First-principles data

formula & symmetry & method & remark & formation energy per atom [eV atom⁻¹] \\
\hline
YLuInO2 & I4mm & MACE-MPA-0 (machine-learned potential) & - & -2.59 \\
orthorhombic Sn$_{4}$Ag & Ccce & DFT-HSE06 & - & 0.12 \\
tetragonal AgHg$_{2}$ScSe$_{4}$ & I-42m, No. 121 & DFT (LDA) & - & -0.57 \\
orthorhombic Ga$_{4}$Zr$_{3}$LuLa$_{2}$ & C222 & PET-OMAD-S (machine-learned potential) & - & -0.35 \\
Al4N2PAs & I-42m & SevenNet-l3i5 (machine-learned potential) & - & -0.72 \\
Ge6SSeTe4 & P3m1, No. 156 & rMS-RPBEl & doubtful: it includes the strain energy of another functional's geometry & -0.06 \\
tetragonal Sn$_{2}$Cr & I4/mmm & RPA@r2SCAN & - & 0.27 \\
rhombohedral Ga$_{2}$In$_{2}$S$_{3}$Se & R3m & optB88-vdW & doubtful: it includes the strain energy of another functional's geometry & -0.65 \\
hexagonal ScKO$_{2}$ & P6$_{3}$/mmc & r2SCAN+D3(BJ)-ATM & - & -3.09 \\
orthorhombic Ag$_{2}$GeS$_{2}$Se & Cmc2$_{1}$ & PET-OMat-S (machine-learned potential) & - & -0.23 \\
Ca4Po3S & Pm-3m & DFT-r2SCAN & - & -1.73 \\
monoclinic Cu$_{3}$Ag$_{2}$Ni & P2/m & DFT-r2SCAN & - & 0.15 \\
Y2AgSn & Fm-3m & DFT-HSE06 & - & -0.60 \\
orthorhombic BAl$_{4}$As$_{4}$Sb & Imm2 & DFT-r2SCAN & - & -0.28 \\
Sc2RuNi & P4/mmm & PET-OMat-S (machine-learned potential) & - & -0.55 \\
triclinic Cd$_{2}$Mg$_{4}$Te$_{5}$Se & P1 & revTPSS & doubtful: it includes the strain energy of another functional's geometry & -0.77 \\
hexagonal AuNbB & P$\bar{6}$2m & DFT-HSE06 & doubtful: it includes the strain energy of another functional's geometry & 0.04 \\
tetragonal ZnAu$_{3}$Y$_{4}$ & P4/mmm & vdW-DF2 & - & -0.77 \\
tetragonal GaCdZr$_{4}$ & I422 & DFT-PBEsol & - & -0.22 \\
tetragonal Al$_{6}$P$_{5}$As & P$\bar{4}$m2 & DFT-PBEsol & - & -0.55 \\
Zn2Ag2Al & I4/mmm & DFT-HSE06 & - & -0.01 \\
rhombohedral Mg$_{3}$Be$_{2}$Se$_{5}$ & R3m & DFT-HSE06 & - & -1.13 \\
Sr3MgO & Pm-3m & OFR2 & - & -1.09 \\
tetragonal Pt$_{4}$Ta & I4/m & SevenNet-l3i5 (machine-learned potential) & - & -0.64 \\